r²SCAN run on amorphous Ir45Ta55, without spin (remark: a learned potential made the glass) finished: average Bader charge of Ir = -1.43 e, average Bader charge of Ta = 1.17 e